Calculations on monoclinic Ge13C3 in Cm with PBE yield a ⟨d_NN⟩ (C site, 4-fold coordination) of 2.175 Å.
Calculations on monoclinic SnCSi in Cm with PBE yield a ⟨d_NN⟩ (C site, 4-fold coordination) of 2.128 Å.
Calculations on monoclinic SnCO4 in Cc with PBE yield a ⟨d_NN⟩ (C site, 4-fold coordination) of 1.398 Å.
Calculations on SiC in Cm with r²SCAN yield a ⟨d_NN⟩ (C site, 4-fold coordination) of 1.771 Å.
With PBEsol, we obtain for CSi3 in Cm a ⟨d_NN⟩ (C site, 4-fold coordination) of 1.808 Å.
With PBEsol, we obtain for monoclinic HfCSi4N8 in Pm a ⟨d_NN⟩ (C site, 4-fold coordination) of 1.592 Å.
Calculations on CO2 in C2/c with PBEsol yield a ⟨d_NN⟩ (C site, 4-fold coordination) of 1.395 Å.
With r²SCAN, we obtain for monoclinic CGe4Si7 in Cm a ⟨d_NN⟩ (C site, 4-fold coordination) of 2.089 Å.
Calculations on monoclinic GeCSi2O8 in C2 with r²SCAN yield a ⟨d_NN⟩ (C site, 4-fold coordination) of 1.389 Å.
Calculations on monoclinic Ge3C in Cm with PBEsol yield a ⟨d_NN⟩ (C site, 4-fold coordination) of 2.086 Å.
With PBEsol, we obtain for monoclinic CSi4 in C2/m a ⟨d_NN⟩ (C site, 4-fold coordination) of 1.898 Å.
With PBEsol, we obtain for monoclinic C3Si5 in Cm a ⟨d_NN⟩ (C site, 4-fold coordination) of 1.863 Å.
Calculations on monoclinic C7Sn in Cm with PBEsol yield a ⟨d_NN⟩ (C site, 4-fold coordination) of 1.734 Å.
With PBEsol, we obtain for monoclinic GeC3O8 in C2 a ⟨d_NN⟩ (C site, 4-fold coordination) of 1.400 Å.
With r²SCAN, we obtain for monoclinic Si7C in Cm a ⟨d_NN⟩ (C site, 4-fold coordination) of 2.050 Å.
With r²SCAN, we obtain for monoclinic Sn2CSi in P21/m a ⟨d_NN⟩ (C site, 4-fold coordination) of 2.169 Å.
With r²SCAN, we obtain for monoclinic Ge11C in Cm a ⟨d_NN⟩ (C site, 4-fold coordination) of 2.147 Å.
With PBE, we obtain for monoclinic SnGe6C in Pm a ⟨d_NN⟩ (C site, 4-fold coordination) of 2.187 Å.
Calculations on monoclinic CSi11 in C2 with r²SCAN yield a ⟨d_NN⟩ (C site, 4-fold coordination) of 1.971 Å.
Calculations on monoclinic C2Ge3Si7 in Cm with r²SCAN yield a ⟨d_NN⟩ (C site, 4-fold coordination) of 2.046 Å.